DFT results

[r2SCAN and r2SCAN+rVV10] monoclinic BiYSe3 [P2_1/m]: static dielectric constant ε0 = 27.5
[r2SCAN] pseudowollastonite-type barium germanate: static dielectric constant ε0 = 8.3
[r2SCAN and HSE06] orthorhombic TaBa2O5 [Pnma]: static dielectric constant ε0 = 20.9
[r2SCAN and r2SCAN+rVV10] orthorhombic MgCaBaAs2 [Cmc2_1]: static dielectric constant ε0 = 16.6
[r2SCAN] ZnGaON [Pmc21]: static dielectric constant ε0 = 10.1
[r2SCAN] monoclinic Sr3Li4Ge2N6 [C2/m]: static dielectric constant ε0 = 20.8
[r2SCAN+U and HSE06] cubic Co4B6O13 [I-43m]: static dielectric constant ε0 = 7.0
[r2SCAN] rhombohedral TaSr3NaO6 [R-3c]: static dielectric constant ε0 = 16.4
[r2SCAN] RhSi2O(PO4)3 [P321]: static dielectric constant ε0 = 4.8
[r2SCAN and r2SCAN+rVV10] ZrSnTe4 [Cmc21]: static dielectric constant ε0 = 16.3
[r2SCAN and HSE06] AgMgRuF6 [P-31c]: static dielectric constant ε0 = 5.2
[r2SCAN and r2SCAN+rVV10] orthorhombic Bi2ZnCaBa [Cmc2_1]: static dielectric constant ε0 = 21.4
[r2SCAN] Y4C3 [I-43d]: static dielectric constant ε0 = 81.6
[r2SCAN] orthorhombic Y2CaF8 [Fmm2]: static dielectric constant ε0 = 8.2
[r2SCAN] hexagonal Sr3BO3As [P6_3/mmc]: static dielectric constant ε0 = 11.5
[r2SCAN and r2SCAN+rVV10] Sb2O2(CO3) [Cm]: static dielectric constant ε0 = 12.8
[r2SCAN and r2SCAN+rVV10] orthorhombic SnAg2SiTe4 [Fmm2]: static dielectric constant ε0 = 18.3
[r2SCAN] cubic HfBa6O8 [Fm-3m]: static dielectric constant ε0 = 23.3
[r2SCAN] SrCu2O2 [I41/amd]: static dielectric constant ε0 = 13.6
[r2SCAN+U and HSE06] Ba4Mn3O10 [Cmce]: static dielectric constant ε0 = 19.2
[r2SCAN and r2SCAN+rVV10] monoclinic Ta2Cu3Tl3S8 [C2]: static dielectric constant ε0 = 16.3
[r2SCAN] orthorhombic Mg7Ba6H26 [Immm]: static dielectric constant ε0 = 13.8
[r2SCAN] 24R-silicon carbide [R3m]: static dielectric constant ε0 = 9.9; vs measured: SiC (hexagonal, P63mc): static permittivity 9.66
[r2SCAN] Bi2Pt2O7 [Fd-3m] (remark: has imaginary modes): static dielectric constant ε0 = 34.2
[r2SCAN and r2SCAN+rVV10] tetragonal BiAl2Sb [I-42d]: static dielectric constant ε0 = 13.4
[r2SCAN+U and HSE06] tetragonal TaRhNiO6 [P4_2nm]: static dielectric constant ε0 = 46.5
[r2SCAN] NaNbSe2 [P63/mmc]: static dielectric constant ε0 = 13.3
[r2SCAN] monoclinic ZnCu2GeTe2S2 [C2]: static dielectric constant ε0 = 14.3
[r2SCAN and r2SCAN+rVV10] triclinic C4H9NaO7 [P-1]: static dielectric constant ε0 = 4.1
[r2SCAN] Zn2Ti3O8 [C2/m]: static dielectric constant ε0 = 60.8
[r2SCAN] monoclinic lead(II) arsenite (PbAs2O4) [P2_1/c]: static dielectric constant ε0 = 9.9
[r2SCAN] tetragonal InMgAgF6 [P4_2nm]: static dielectric constant ε0 = 6.1